Calculated properties

Calculations on the (100) surface plane of orthorhombic Ga₅PSb₄ (Imm2, #44) (8.5 Å thick film) with DFT-HSE06 yield an electron affinity (EA) of 3.72 eV. Calculations on the (110) surface plane of cubic HfSeTe (F4̄3m, #216) (11.0 Å thick film) with DFT (LDA) yield an electron affinity (EA) of 5.35 eV. With HSEsol, we obtain for a (110)-oriented slab of FrTlCl₃ (approx. thickness 8 Å, Br instead of the outermost Cl) an electron affinity (EA) of 4.55 eV. With DFT-PBEsol, we obtain for the (001) surface plane of orthorhombic Cs₃H₂F (Immm, #71) (19.6 Å thick film) an electron affinity (EA) of 0.80 eV. With HISS, we obtain for the (001) surface plane of orthorhombic BiGaO₃ (Pcca, #54) (14.9 Å thick film) an electron affinity (EA) of 2.32 eV. Calculations on the (111) surface plane of cubic cesium hafnium bromide (18.7 Å thick film) with rMS-RPBEl yield an electron affinity (EA) of 2.62 eV. Calculations on the (101̄0) surface plane of trigonal potassium chromium disulfide (P3̄m1, #164) (6.2 Å thick film) with DFT-r2SCAN yield an electron affinity (EA) of 4.02 eV. Calculations on the (001) surface of Sc2TiO5 (Cmcm) (10.0 Å film) with r2SCAN+D3(BJ) yield an electron affinity (EA) of 3.78 eV. Calculations on the (100) surface plane of orthorhombic Ag₂SiS₃ (Cmc2₁, #36) (5.7 Å thick film) with HSE12s yield an electron affinity (EA) of 3.19 eV. Calculations on a sheet of SnSSe (P2/m) (2 layers) with HSE06+D3 yield an electron affinity (EA) of 4.99 eV. With DFT-PBEsol, we obtain for the (001) surface plane of monoclinic sodium hexafluoroscandate (P2₁/c, #14) (12.2 Å thick film) an electron affinity (EA) of 1.13 eV. With HSE06+D3(BJ), we obtain for a 2D form of monoclinic Sn₄PtS₈Se₂ (Cm, #8) (1-layer) an electron affinity (EA) of 4.67 eV. With DFT-HSE06, we obtain for the (100) surface of RhAsTe (Pca21) (9.2 Å film) an electron affinity (EA) of 4.70 eV. With DFT (LDA), we obtain for the (100) surface plane of tetragonal CaGa₂SiN₄ (I4̄2m, #121) (7.4 Å thick film) an electron affinity (EA) of 5.37 eV. With rSCAN, we obtain for a 2D form of orthorhombic C₂N₂H₅Cl (Cmc2₁, #36) (1-layer) (remark: doubtful) an electron affinity (EA) of 2.34 eV. Calculations on the (112̄0) surface plane of rhombohedral calcium nitride hydride (R3̄m, #166) (14.1 Å thick film) with r2SCAN+rVV10 yield an electron affinity (EA) of 1.53 eV. With vdW-DF, we obtain for the (101) surface plane of tetragonal calcium chloride (13.9 Å thick film) an electron affinity (EA) of 2.11 eV. With AM05, we obtain for the (010) surface plane of monoclinic Y₄AlCl₅ (C2/m, #12) (3.7 Å thick film) an electron affinity (EA) of 2.54 eV. Calculations on a 2D form of trigonal Li₂PtBr₆ (P3̄1m, #162) (2-layer stack) with HSE06+D3 yield an electron affinity (EA) of 4.82 eV. Calculations on neutral v_Cl in a sheet of CaO₄Cl₂ (supercell of 28 atoms) with DFT-HSE06 (remark: doubtful) yield an electron affinity (EA) of 2.37 eV. With DFT-PBEsol, we obtain for the (010) surface plane of monoclinic SrLaCuSe₃ (P2₁/m, #11) (8.2 Å thick film) an electron affinity (EA) of 3.05 eV. With r2SCAN+D3(BJ), we obtain for a sheet of ThSe2Cl2 (C2/m) (1 layer) an electron affinity (EA) of 3.95 eV. With DFT-PBEsol, we obtain for the (010) surface plane of monoclinic Sn₂Ge₃Se₄Te (Cm, #8) (6.1 Å thick film) an electron affinity (EA) of 4.21 eV. Calculations on a sheet of Sn3S4Se2 with PBEsol+D3(BJ) yield an electron affinity (EA) of 5.22 eV. Calculations on a 2D form of cadmium iodide with DFT-HSE06 yield an electron affinity (EA) of 3.55 eV. With DFT-HSE06, we obtain for the (111) surface plane of cubic potassium polonide (Fm3̄m, #225) (14.3 Å thick film) an electron affinity (EA) of 1.61 eV. Calculations on the (0001) surface plane of hexagonal beryllium oxide (P6₃/m, #176) (5.5 Å thick film) with DFT-r2SCAN yield an electron affinity (EA) of 1.28 eV. Experimentally, BeO (P63mc) has an electron affinity of 1.5 eV. With DFT-r2SCAN, we obtain for the (112̄0) surface plane of hexagonal SrAuBi (P6₃mc, #186) (7.2 Å thick film) an electron affinity (EA) of 3.65 eV. With DFT-HSE06, we obtain for the (111) surface of Rb2ReCl6 (Fm-3m) (5.7 Å film) (remark: not the ground state) an electron affinity (EA) of 3.44 eV. With DFT-r2SCAN, we obtain for the (100) surface plane of tetragonal Rb₄KI₅ (I4/mmm, #139) (10.2 Å thick film) an electron affinity (EA) of 1.41 eV. Calculations on the (112̄0) surface plane of hexagonal KYO₂ (P6₃/mmc, #194) (6.9 Å thick film) with DFT-HSE06 yield an electron affinity (EA) of 0.80 eV. With DFT-r2SCAN, we obtain for a sheet of Pt4S3Se5 (remark: doubtful) an electron affinity (EA) of 4.21 eV.